Simulation summary

formula, space group, system, theory, remark, result
SrGeBr6, Fm-3m, -, r2SCAN+rVV10+SOC, -, electron effective mass 0.36 mₑ
TiNbC2, Pmm2, lattice parameters set to WNbC2 values, HSE, without LO-TO splitting, highest Γ-point phonon frequency 605 1/cm
Pd3PtTe4, C2/m, -, GGA-PBEsol, -, theoretical density 10.07 g cm⁻³; mean nearest-neighbour (NN) spacing 2.773 Å; unit-cell edge length a 13.35 Å; unit cell dimension b 4.167 Å; cell length c 7.221 Å; angle between the a and c axes of the conventional cell 122.7 deg
CaPtP, I41md, -, MACE-MPA-0 (machine-learned potential), -, GH 39.32 GPa; Young's modulus (Voigt–Reuss–Hill average) 104.2 GPa; elastic tensor component C11 145.2 GPa; elastic tensor component C12 60.35 GPa; elastic tensor component C13 80.04 GPa; elastic tensor component C33 171.8 GPa